Calculations on a neutral vacancy on the Sc sublattice (15-fold site) in orthorhombic Sc₃PtC in Imma, No. 74 (30-atom simulation cell) with r2SCAN yield a density of states N(E) averaged over approximately EF ± 0.4 eV of 0.695 states/eV per atom. Calculations on an Au substitutional on Cu (4-fold site) in orthorhombic Sr₂AgCu₃As₄ in C222, No. 21 (substitution level 1/9) with r2SCAN yield a density of states N(E) averaged over approximately EF ± 0.4 eV of 0.335 states/eV per atom. Calculations on a neutral vacancy on the As sublattice (site 1 of 3) in rhombohedral GaAl₆P₄As₃ in R3m, No. 160 (42-atom simulation cell) with r2SCAN yield a maximum site-projected spin moment of 0.124 μ_B. With HSE06, we obtain for rhombohedral InGaAs₂ in R3̄m, No. 166 a density of states N(E) averaged over approximately EF ± 0.4 eV of 0.426 states/eV per atom. With PET-OMat-S+D3(BJ) (machine-learned potential), we obtain for monoclinic CaBiTeSeBr in C2/m, No. 12 a polycrystalline shear wave velocity of 1.363 km s⁻¹ and a θD from elastic constants of 142.5 K. Calculations on a Ge substitutional on Al in tetragonal Ti₂MnPt₂CuAl₂ in P4̄m2, No. 115 (substitution level 1/8) with r²SCAN+SOC (remark: doubtful: it includes the strain energy of another functional's geometry) yield a substitutional energy of 1.45 eV. With OFR2, we obtain for triclinic Ta₃NbIr₈ in P1, No. 1 (remark: doubtful: it includes the strain energy of another functional's geometry) a TaIr₂–NbIr₂ mixing energy (C2/m endmembers as reference) of 0.136 meV/atom. With PBEsol, we obtain for a neutral Zn vacancy in AgCu3Zn4 in P4/mmm (32-atom cell, from the pure elements) (remark: doubtful) an E_form of 1.22 eV. Calculations on a S substitutional on O (next to 3 Ge) in orthorhombic GeSiO₄ in Pmmm, No. 47 (substitution level 1/32) with HSE06 yield a computed largest energy gap near the Fermi level of 4.123 eV and a computed gap between the highest occupied and lowest unoccupied levels of 4.123 eV. Calculations on orthorhombic Sr₃In₂P₄(001) surface in Pnnm, No. 58 (thickness t = 4.3 Å) with HSE06 yield a surface energy of 0.73 J/m². Calculations on orthorhombic PtSbSe(110) surface in Pmn2₁, No. 31 (thickness t = 9.6 Å) with r2SCAN yield an average nearest-neighbor distance ⟨dNN⟩ of 2.582 Å, a slab thickness between the outermost nuclei of 7.928 Å and a smallest interatomic separation of 2.546 Å. Calculations on an As substitutional on Ge (next to 2 Ge, 3 Mo, 3 Si and 2 W) in orthorhombic WMoSiGe₃ in Amm2, No. 38 (substitution level 1/18) with r2SCAN yield a lattice constant a of 4.657 Å, a unit-cell edge length b of 4.662 Å, a lattice constant c of 8.105 Å, a mean dopant–neighbour distance over the 10 closest atoms of 2.710 Å and an atomic volume change ΔΩ/Ω0 of 0.223 %. With PBEsol, we obtain for trigonal CoAl₅ in P3̄m1, No. 164 a polycrystalline shear wave velocity of 3.653 km s⁻¹ and a θD from elastic constants of 495.1 K. With LDA, we obtain for hexagonal ScZrSe₃ in P6̄c2, No. 188 (remark: doubtful: it includes the strain energy of another functional's geometry) a formation enthalpy of -1.56 eV per atom. Calculations on rhombohedral Ag₅Cu₃(112̄0) surface in R3m, No. 160 (thickness t = 5.6 Å) with PBEsol (remark: doubtful: the k-mesh, or the interpolation on it, may be too coarse) yield a work function φ of 4.34 eV. Calculations on a thin (001)-oriented layer of RuInO₄ (ca. 8 Å thick, in the ordered crystal's own setting) with PBEsol (remark: not the ground state) yield a density of states N(E) averaged over approximately EF ± 0.2 eV of 0.332 states/eV per atom, a spin polarisation in the vicinity of the Fermi level of -60.95 % and a maximum site-projected spin moment of 1.268 μ_B. Calculations on tetragonal Cd₅STe₄(100) surface in I4̄m2, No. 119 (thickness t = 4.5 Å) with PBEsol yield a CBM depth below vacuum of 3.73 eV. With HSE06, we obtain for As substituting for Se (site 1 of 5) in Mg2Cd3Se5 in Cm (1 in 15) (remark: doubtful: a hybrid seldom loses a moment, so this one has probably kept a false state from its start) a computed largest energy gap near the Fermi level of 1.638 eV, a computed gap between the highest occupied and lowest unoccupied levels of 0.000 eV, a total spin moment per cell of 0.000 μ_B and a maximum site-projected spin moment of 0.000 μ_B. Calculations on Ag substituting for Cd in CdAl2SnO6 in P-3m1 (1 in 4) with LAK (remark: doubtful: it includes the strain energy of another functional's geometry) yield a substitutional energy of 2.94 eV. Calculations on cubic MgLaYAl(110) surface in F4̄3m, No. 216 (thickness t = 5.3 Å) with MACE-MPA-0 (machine-learned potential) yield a surface energy of 0.81 J/m². With r2SCAN, we obtain for a Ga substitutional on Hg (site 3 of 3) in monoclinic Hg₃Zn₃SeTe₅ in Pm, No. 6 (substitution level 1/6) (remark: doubtful) a substitutional energy of 0.32 eV. With PBEsol+D3(BJ), we obtain for orthorhombic GaAl₂As₃ in Pmn2₁, No. 31 (remark: doubtful: it includes the strain energy of another functional's geometry) a formation enthalpy of -0.32 eV per atom. With PBEsol, we obtain for a Cu substitutional on Co (12-fold site) in cubic tetracobalt nitride (Co₄N) in Pm3̄m, No. 221 (substitution level 1/32) a density of states N(E) averaged over approximately EF ± 0.4 eV of 1.130 states/eV per atom, a spin polarisation in the vicinity of the Fermi level of -66.68 %, a total spin moment per cell of 47.16 μ_B and a maximum site-projected spin moment of 1.961 μ_B. With r²SCAN+D3(BJ), we obtain for the (10-10) surface of BaPdIn in P-62m (20.1 Å film) a work function φ of 2.00 eV.